hydroxylated (101) face of α-cristobalite SiO2 with 4.9 OH nm⁻² present as single silanols, band of the antisymmetric C-H stretch of CH3 bonded to N (the lower in wavenumber of 2 such; 5 modes per cell) at the reacting site after the step Zr-O-H* + Hf(NMe2)4 → Zr-O-Hf(NMe2)3* + HNMe2 (earlier: ZrCl4 binds at O-H and loses Cl as HCl, then H2O replaces the grafted group's Cl with OH, releasing HCl (three times)), 1.6 nm² cell by rev-vdW-DF2 (remark: not checked against measurements; the product may have lower forms) → infrared band strength per cell for out-of-plane polarisation 57 km/mol
otherwise H-covered Si(110), band of the rock of GeH3 bonded to Si (mixed with the motion of the slab's own bonds; 4 modes per cell) at the reacting site after the step Ge2H6(g) → GeH3* + GeH3* (at two top atoms that face each other across a trough (bare Si and bare Si)), 1.3 nm² cell by GGA-PBEsol (remark: not checked against measurements; the product may have lower forms; less sure, as it couples to atoms that were held; rough, from few k-points) → sum of the two in-plane components of the infrared intensity per cell 17 km/mol